Simulation summary

a bilayer of H-MoSTe (S-Mo-Te from the bottom) on MoSe2 sliding from AbA BaB to AbA CbC stacking, sites lettered from the bottom, anions in capitals, strained to a common lattice; DFT (LDA) (remark: not checked against measurements); peak shear stress between the layers on leaving the AbA BaB registry: 597 MPa
amorphous gallium zinc oxide with an atomic Ga:Zn ratio of 1:2, O atom (of a hydroxyl; neighbours Ga at 1.92 Å (which has 4 O), Zn at 1.98 Å (4 O); H at 0.969 Å; 0.97 Å from the defect) at interstitial H (charge -1; as a hydroxyl; nearest metals Ga at 2.3 Å, Zn at 2.4 Å, Ga at 2.7 Å, Ga at 2.8 Å and Zn at 2.9 Å); LAK on r²SCAN geometries (remark: such values missed their lab check; a learned potential made the glass; metals trap two of the electrons, and in HSE06 such forms are almost never as stable as charge +1); ¹⁷O QCC (C_Q): -6.81 MHz; ηQ: 0.54
amorphous SiO2 with a surface OH density of 4.1 nm⁻², O atom (in C2H7OSi; bonded to H and Si; accepting an H bond from O) of the adsorbed product of the step O-SiMe2(NMe2)* + H2O → O-SiMe2(OH)* + HNMe2 (earlier: SiMe2(NMe2)2 binds at O-H and loses NMe2 as HNMe2), surface coverage 0.69 nm⁻²; r²SCAN+rVV10 (remark: one small patch, and a learned potential made the glass; the surface is metastable, as it has a lower form; the product may have lower forms); bonded O–H distance: 0.96 Å; bonded O–Si distance: 1.67 Å; H···A hydrogen-bond length (accepted from O): 1.67 Å; z − z(top heavy atom of the adsorbate-free surface): -0.6 Å
YAl3N4 (space group Cm, No. 8), C_i, atomically ordered alloy; DD-RSH-CAM (remark: a lower state may be missing; this method missed its lab check on levels); zero-phonon line energy E_ZPL for capture of an electron by the defect with charge +2: 2.13 eV; E_rel (e⁻ capture at q = +2): 1.79 eV
Ti (titanium) (space group P63/mmc, No. 194), Cu_Ti; PBEsol on r²SCAN geometries (remark: not checked against measurements); heat of solution of Cu from bulk copper: 0.13 eV
IrAl (space group Pm-3m, No. 221), interstitial sulfur (S_i) diffusion, highest saddle point along the three-dimensional migration path, S adjacent to 4 Al and 2 Ir; DFT (r2SCAN) (remark: the real crystal is probably full of vacancies, unlike this ideal one); shortest S-Al interatomic distance: 2.06 Å; shortest S-Ir interatomic distance: 2.11 Å; d(S–nearest ideal Ir site): 1.59 Å; site-to-site distance d for the S jump: 1.75 Å
4H-silicon carbide, Ti_Si, 4H phase, k-type Si position, uncharged, defect conc. 1E20/cm3; HSE06 (partly with r²SCAN force constants) + T-matrix and Boltzmann transport (remark: the same calculation in r2SCAN missed its lab check; from a small supercell, whose images affect the defect strongly); mean phonon-defect scattering rate τ⁻¹ at a frequency of 2 THz: 0.21 ns⁻¹; mean phonon-defect scattering rate τ⁻¹ at a frequency of 3 THz: 1.2 ns⁻¹; mean phonon-defect scattering rate τ⁻¹ at a frequency of 4 THz: 5.3 ns⁻¹; mean phonon-defect scattering rate τ⁻¹ at a frequency of 6 THz: 140 ns⁻¹; mean phonon-defect scattering rate τ⁻¹ at a frequency of 8 THz: 120 ns⁻¹; mean phonon-defect scattering rate τ⁻¹ at a frequency of 12 THz: 54 ns⁻¹
clean (0001) facet of Ru, trichloro(cyclopentadienyl)hafnium adsorbed on a full inhibitor layer of bis(dimethylamino)dimethylsilane (bound by SiMe2(NMe2)2 → SiC6H17N2* + ½ H2; 1.9 per nm²), less one molecule per cell,, 1.57 nm² periodic slab model; rev-vdW-DF2//r²SCAN+rVV10 (remark: not checked against measurements); molecular E_ads, negative for exothermic adsorption: -1.99 eV
supported cluster of 2 gold atoms on bare β-Si3N4(0001), not reacted with the substrate; rev-vdW-DF2 (remark: the same calculation in r2SCAN+rVV10 missed its lab check; the surface is metastable, as it has a lower form; the flat form isn't level); energy of the heaped or upright form less the flat-lying form: 0.68 eV
isolated neutral Re–Au atom pair, for the lowest-energy unrestricted determinant found; scalar-relativistic r²SCAN; Nα − Nβ at R = 1 Å: 4; Nα − Nβ at R = 1.1 Å: 4; Nα − Nβ at R = 1.2 Å: 2; Nα − Nβ at R = 1.3 Å: 2; Nα − Nβ at R = 1.4 Å: 2; Nα − Nβ at R = 1.5 Å: 2
reaction cyclo[CH(SiH3)CHCHCHCH]* → cyclo[CH(SiH2)CHCHCHCH]* + H* on Si-terminated C49-TiSi2(021) (axes a < c < b); rev-vdW-DF2 (remark: not checked against measurements); reaction energy relative to isolated adsorbed species, without coadsorbate interactions: -0.05 eV
amorphous indium gallium zinc oxide with an atomic ratio of In:Ga:Zn = 4:1:1, O atom (neighbours Ga at 1.84 Å (which has 3 O), Zn at 2.00 Å (4 O), Zn at 2.03 Å (4 O), Zn at 2.20 Å (4 O); 2.6 Å from the defect) at an O vacancy (charge +1; the missing O was bonded to 1 In, 1 Ga and 2 Zn; nearest metals Ga at 1.7 Å, Zn at 2.3 Å, In at 2.4 Å, Zn at 2.5 Å and Zn at 3.3 Å); LAK on r²SCAN geometries (remark: not checked against measurements; a learned potential made the glass; it may ionize in a larger cell; this form is never the stable one in HSE06); isotropic component of the ¹⁷O hyperfine tensor: -50.5 MHz; smallest-magnitude ¹⁷O A-tensor principal component: -41.1 MHz; ¹⁷O HFC tensor principal value of intermediate magnitude: -41.3 MHz; ¹⁷O HFC tensor principal value of greatest magnitude: -69.1 MHz
aluminum-doped Hf0.5Zr0.5O2 in the polar Pca2_1 phase, Al on 6.25% of cation sites with compensating V_O on 1.56% of O sites, (001) film biaxially strained by +2%, one Hf15Zr15Al2O63 SQS, P reversal in 32 f.u., lowest path found, path unconstrained; HSE06 on r²SCAN+rVV10 geometries; computed Eg (at the transition state): 5.0 eV
oxidative addition reaction W(CO)5 + CH4 → WH(CH3)(CO)5 in the gas phase; ωB97X-D3(BJ); first reactant's Hirshfeld charge on tungsten: 0.13 e; length of the reacting C–H bond in the second reactant: 1.10 Å; MBO of the reacting C–H bond in reactant 2: 1.00; C Hirshfeld charge (reactant 2): -0.17 e
amorphous In-Zn oxide (In:Zn = 1:2), In atom (with a share of the trapped electrons; neighbours O at 2.18, 2.20, 2.26 and 2.36 Å; nearest metal Zn at 2.68 Å; 3.21 Å from the defect) at interstitial H (charge -1; as a hydroxyl; nearest metals Zn at 2.5 Å, Zn at 2.5 Å, Zn at 2.7 Å, In at 2.9 Å and Zn at 3.1 Å); DFT (r2SCAN) (remark: such values missed their lab check, which had only other elements; a learned potential made the glass; it may ionize in a larger cell; metals trap two of the electrons, and in HSE06 such forms are almost never as stable as charge +1; includes a lasting rearrangement of the glass); ¹¹⁵In quadrupolar coupling constant C_Q: -235 MHz; ηQ: 0.29
alpha-gallium nitride, Si_N, net magnetization 1 μB (q = +2), 2 μB (q = +1), metastable geometry for q = +2; hybrid DFT (HSE06) (remark: one charge is never the lowest (negative U); the same atoms are lower as another defect; such values missed their lab check); Franck–Condon energy EFC in final charge state +2, from the ground-state geometry of initial charge state +1: 0.43 eV; dimensionless Huang–Rhys coupling constant S for the defect relaxing in charge state +2 from its charge +1 geometry: 11; effective vibrational energy ħΩ of the charge +2 state along the +2/+1 configuration coordinate: 30 meV; Franck–Condon energy EFC in final charge state +1, from the ground-state geometry of initial charge state +2: 0.54 eV; dimensionless Huang–Rhys coupling constant S for the defect relaxing in charge state +1 from its charge +2 geometry: 13; effective vibrational energy ħΩ of the charge +1 state along the +2/+1 configuration coordinate: 36 meV